dissociation of adsorbed CH₃CH₂OH into CH₃CHOH* and H* on Ru(0001) bearing 2.9 trimethylenemethane per nm², 1.02 nm² cell, tmm: trimethylenemethane by harmonic transition-state theory on r2SCAN+rVV10//rev-vdW-DF2 (remark: the same calculation in rev-vdW-DF2 missed its lab check on clean surfaces' barriers) => log10 of the forward rate constant in s⁻¹ (200 °C) 0.2, log10 of the forward rate constant in s⁻¹ (300 °C) 2.0, log10 of the forward rate constant in s⁻¹ (400 °C) 3.3, log10 of the backward rate constant in s⁻¹ (300 °C, per site at unit coverages) 5.3, log10 of the reaction probability per collision from the gas (300 °C, if the layer doesn't block it) -10.5
dissociation of adsorbed SiBr₂I to adsorbed SiBrI and Br on Sc/Si-terminated ScSi(010) (unit cell with c < a < b) by harmonic transition-state theory on RPBE//rev-vdW-DF2 (remark: further bonds break past the saddle) => log10 of the forward rate constant in s⁻¹ (200 °C) 12.0, log10 of the forward rate constant in s⁻¹ (300 °C) 12.1, log10 of the forward rate constant in s⁻¹ (400 °C) 12.2, log10 of the backward rate constant in s⁻¹ (300 °C, per site at unit coverages) 2.0
ligand dissociation step (cyclo[C(CHCH₃)CHCHCHCH])Ir(CHD)(ad) → cyclo[C(CHCH₃)CHCHCHCH](ad) + Ir(CHD)(ad) on the (111) facet of Ir, chd: 1,3-cyclohexadiene by harmonic transition-state theory on RPBE//rev-vdW-DF2 (remark: an adsorbate's ring lies on the surface, and has nearly left its metal) => log10 of the forward rate constant in s⁻¹ (200 °C) 11.2, log10 of the forward rate constant in s⁻¹ (300 °C) 11.7, log10 of the forward rate constant in s⁻¹ (400 °C) 12.1
*Al(C₂H₅)Cl → *Al(C₂H₅) + *Cl on NiAl(100) (Al-terminated) by harmonic transition-state theory on rev-vdW-DF2 (remark: this method missed its lab check on barriers) => log10 of the forward rate constant in s⁻¹ (200 °C) 11.5, log10 of the forward rate constant in s⁻¹ (300 °C) 11.7, log10 of the forward rate constant in s⁻¹ (400 °C) 11.9, log10 of the backward rate constant in s⁻¹ (300 °C, per site at unit coverages) 7.1